First-principles data

Calculations on Ta₄NbVN₆ in P-6 (under 2.5 GPa) with LAK yield a density of states within about 0.4 eV of the Fermi level of 0.146 states/eV per atom.